{"formula": "Nb₂O₈Ta", "sg": "No. 2", "xc": "r²SCAN", "energy of formation [eV/atom]": -2.79}
{"formula": "HfN", "sg": "No. 194", "xc": "r²SCAN", "energy of formation [eV/atom]": -1.87, "observed": "HfN (cubic, Fm-3m): formation enthalpy -88.24 kcal/mol"}
{"formula": "AlMn₂Si", "sg": "No. 139", "xc": "r²SCAN", "energy of formation [eV/atom]": -0.31}
{"formula": "Bi2B9S9", "sg": "P-1", "xc": "r²SCAN+rVV10", "energy of formation [eV/atom]": -0.41}
{"formula": "O₅SnZn₄", "sg": "No. 166", "xc": "r²SCAN+rVV10", "energy of formation [eV/atom]": -1.38}
{"formula": "CaPd2O2(SeO4)", "sg": "P-1", "xc": "r²SCAN", "energy of formation [eV/atom]": -1.24}
{"formula": "CaAgTe2", "sg": "P21", "xc": "r²SCAN", "energy of formation [eV/atom]": -0.98}
{"formula": "CPd₂", "sg": "No. 162", "xc": "r²SCAN", "energy of formation [eV/atom]": 0.08}
{"formula": "GeRuSiO6", "sg": "P1", "xc": "r²SCAN", "energy of formation [eV/atom]": -1.95}
{"formula": "CaCoSi", "sg": "No. 129", "xc": "r²SCAN", "energy of formation [eV/atom]": -0.48}
{"formula": "AsB₅N₄", "sg": "No. 14", "xc": "r²SCAN+rVV10", "energy of formation [eV/atom]": -1.06}
{"formula": "ReSTe", "sg": "No. 216", "xc": "r²SCAN+rVV10", "energy of formation [eV/atom]": -0.45}
{"formula": "Ge₃N₆W", "sg": "No. 156", "xc": "r²SCAN", "energy of formation [eV/atom]": -0.26}
{"formula": "La₂O₄Sn", "sg": "No. 144", "xc": "r²SCAN+rVV10", "energy of formation [eV/atom]": -2.94}
{"formula": "ScAlO3 perovskite", "sg": "Pnma", "xc": "r²SCAN", "energy of formation [eV/atom]": -3.57}
{"formula": "AlFeMo₂Na₂O₁₀", "sg": "No. 187", "xc": "r²SCAN+U", "energy of formation [eV/atom]": -2.15}
{"formula": "CrNiSi₂", "sg": "No. 55", "xc": "r²SCAN", "energy of formation [eV/atom]": -0.28}
{"formula": "ScGaAl2O6", "sg": "Pna21", "xc": "r²SCAN", "energy of formation [eV/atom]": -3.11}
{"formula": "AlCo₅", "sg": "No. 189", "xc": "r²SCAN", "energy of formation [eV/atom]": -0.07}
{"formula": "Hf₂MnMoN₂", "sg": "No. 51", "xc": "r²SCAN", "energy of formation [eV/atom]": -1.21}
{"formula": "CoSbSe₃", "sg": "No. 62", "case": "spin polarisation off", "xc": "r²SCAN+rVV10", "energy of formation [eV/atom]": -0.30}
{"formula": "BiGa₂O₅", "sg": "No. 7", "xc": "r²SCAN+rVV10", "energy of formation [eV/atom]": -1.74}
{"formula": "ordered Ba₀.₄Sr₀.₆O", "sg": "No. 166", "xc": "r²SCAN", "energy of formation [eV/atom]": -2.81}
{"formula": "CdCeH₇Sc", "sg": "No. 2", "xc": "r²SCAN+rVV10", "energy of formation [eV/atom]": -0.43}